- As3 F4 P1 Sr4 in Cm: optB88-vdW (remark: doubtful: it includes the strain energy of another functional's geometry) formation energy -2.6 eV per atom
- Ag9 Cu1 in P2/m: r²SCAN+SOC (remark: doubtful: it includes the strain energy of another functional's geometry) formation energy 0.0 eV per atom
- Ca2 Ni3 O8 in C2/m: DFT (r2SCAN) formation energy -1.7 eV per atom
- Ag3 F1 S2 Se1 Te1 in Cm: WC (remark: doubtful: it includes the strain energy of another functional's geometry) formation energy -0.2 eV per atom
- CoPdPt2Se6 in R-3: OFR2 formation energy -0.3 eV per atom
- Lu1 O2 Rb1 in P63/mmc: vdW-DF-C09 (remark: doubtful: it includes the strain energy of another functional's geometry) formation energy -3.0 eV per atom
- Ru2Rh3Co5 in P3m1: hybrid DFT (HSE06) formation energy 0.0 eV per atom
- Ni1 Sn1 Y1 in P-62m: DFT (LDA) (remark: doubtful: it includes the strain energy of another functional's geometry) formation energy -0.7 eV per atom
- Ba1 O5 Se2 in C2/c, isolated sheet, 1L nanosheet: rVV10 formation energy -1.5 eV per atom
- La2Au3GaAl4 in P-4m2: DFT (LDA) (remark: doubtful: it includes the strain energy of another functional's geometry) formation energy -0.8 eV per atom
- Ga1 La2 Ni2 in Cmmm: DFT (r2SCAN) formation energy -0.4 eV per atom
- Bi1 K1 Se1 Te1 in R3m: DFT (LDA) (remark: doubtful: it includes the strain energy of another functional's geometry) formation energy -0.7 eV per atom
- Ge3 S2 Sn3 Te4 in Cm: DFT (PBEsol) formation energy -0.2 eV per atom
- Be1 Cd3 S2 Te2 in R3m: hybrid DFT (HSE06) formation energy -0.6 eV per atom
- In1 La2 Ni2 in P4/mbm: DFT (PBEsol) formation energy -0.4 eV per atom
- ScPd6PbGe in P-6: WC formation energy -0.5 eV per atom
- I4 K2 Te1 in I4/mmm: PET-MAD-S 1.6 (machine-learned potential) formation energy -1.2 eV per atom
- Au5 Ge1 Zn4 in P4/mmm: optPBE-vdW (remark: doubtful: it includes the strain energy of another functional's geometry) formation energy -0.1 eV per atom
- Ti4Cu3Ag3 in Amm2: r²SCAN+D3(BJ)-ATM (remark: not the ground state; doubtful: it includes the strain energy of another functional's geometry) formation energy 0.1 eV per atom
- Bi3Sb3S4Te5 in P1, sheet, 1 layer: SCAN (remark: doubtful: it includes the strain energy of another functional's geometry) formation energy -0.1 eV per atom
- Hg3 Se4 Sn1 in I-42m: WC (remark: doubtful: it includes the strain energy of another functional's geometry) formation energy -0.2 eV per atom
- Al4 Ba1 Ca1 O8 in Pm: WC (remark: doubtful: it includes the strain energy of another functional's geometry) formation energy -3.0 eV per atom
- Ag1 B1 F5 in P4/n: SevenNet-l3i5 (machine-learned potential) formation energy -2.2 eV per atom
- Hf1 N5 Ti2 Zr2 in Immm: hybrid DFT (HSE06) (remark: doubtful: it includes the strain energy of another functional's geometry) formation energy -1.8 eV per atom
- Sr3InAlSi2 in Imm2: SOGGA (remark: doubtful: it includes the strain energy of another functional's geometry) formation energy -0.4 eV per atom
- NbNiSn in F-43m: r²SCAN+rVV10 formation energy -0.2 eV per atom
- Ge1 S2 Se2 Sn1 in P222: PET-MAD-S 1.6+D3(BJ) (machine-learned potential) (remark: doubtful: it relaxed to a cell whose proportions differ from the given one's by over 8%) formation energy -0.4 eV per atom
- Au1 Cu4 Pd2 Sn1 in Amm2: DFT (LDA) (remark: doubtful: it includes the strain energy of another functional's geometry) formation energy -0.1 eV per atom
- Br1 Cl4 Cs2 Ge1 I1 in I4mm: DFT (r2SCAN) formation energy -1.5 eV per atom
- Hg5Se2Te3 in Imm2: MACE-MPA-0 (machine-learned potential) formation energy -0.2 eV per atom
- In3 S2 Se2 in C2/m: DFT (r2SCAN) formation energy -0.7 eV per atom
- PdAgSn2 in P-3m1: DFT (r2SCAN) formation energy -0.2 eV per atom